Calculated properties

Cu2SiO3 (Cmc21), (110) surface, 14.0 Å film
functional: DFT (LDA)
electron affinity: 5.19 eV

AlB2-type B2Nb, nitrogen atom occupying a boron lattice site (N_B), 1/16 substitution
functional: DFT-PBEsol
density of states within about 0.4 eV of the Fermi level: 0.367 states/eV per atom

AgIr2Mg6 (P-3m1)
functional: DFT-PBEsol
elastic constant C33: 158.9 GPa
elastic constant C44: 23.85 GPa
Poisson's ratio (Hill average): 0.341
longitudinal speed of sound in a polycrystal: 4.257 km/s
transverse speed of sound in a polycrystal: 2.090 km/s
elastic Debye temperature: 272.6 K

IrMnTaTi, thin film exposing the (110) face, thickness ≈ 9 Å, Pt substituted for the outermost Ir
functional: hybrid DFT (HSE06)
calculated band gap: 0.00 eV

TeO3 (P6322), neutral Te vacancy, 48-atom cell, O-rich
functional: hybrid DFT (HSE06)
remark: doubtful: it includes the strain energy of another functional's geometry
formation energy: 9.24 eV

InSe3Y (R3m), isolated sheet, 3-layer
functional: HSE06+D3(BJ)
remark: doubtful: the run may have ended in a false, metastable or unconverged electronic or spin state
calculated smallest direct gap: 0.272 eV

La3Sn2Zn2 (Immm), neutral tin self-interstitial (Sn_i), 35-atom supercell, elemental reference states
functional: PET-OMat-S (machine-learned potential)
remark: doubtful: a label or description may not fit the structure that was computed
formation energy: -0.09 eV

Nb2CrPt9 (P4/mmm), neutral Pt vacancy (site 3 of 4), 24-atom cell
functional: MS0
density of states within about 0.4 eV of the Fermi level: 0.498 states/eV per atom
spin polarisation near the Fermi level: 28.91 %
net spin moment of the cell: 8.302 μB
largest spin moment on one atom: 3.542 μB

InGa4As4Sb (Imm2), (100) surface, 8.3 Å film
functional: hybrid DFT (HSE06)
calculated band gap: 1.34 eV

TiCu6Al6 (C2/m)
functional: DFT (LDA)
density of states within about 0.4 eV of the Fermi level: 0.324 states/eV per atom

AlSiY (P-62m)
functional: DFT (LDA)
density of states within about 0.2 eV of the Fermi level: 0.342 states/eV per atom

Ta2TiSi3C6 (P3m1), N substituting for C (site 5 of 6), 1 in 18
functional: DFT-PBEsol
substitution energy: -1.92 eV